According to PET-MAD-S 1.6+D3(BJ) (machine-learned potential), a substitutional N impurity at the C site (next to 4 Si) in TiSi4C5 in Imm2 (substitution level 1/25) has a substitution energy of -1.61 eV. According to HSE06 hybrid DFT, a substitutional Fe impurity at the Zn site in ZnN6 in C2 (substitution level 1/4) has a substitution energy of 0.03 eV. According to PET-OMat-S+D3(BJ) (machine-learned potential), Ge substituting for Al (site 2 of 4) in Al2TeSe in P3m1 (1 in 16) has a substitution energy of 1.29 eV. At the DFT-LDA level, a substitutional Al impurity at the B site in YCaB2O6 in R-3 (substitution level 1/8) (remark: doubtful: it includes the strain energy of another functional's geometry) shows a substitution energy of -0.85 eV.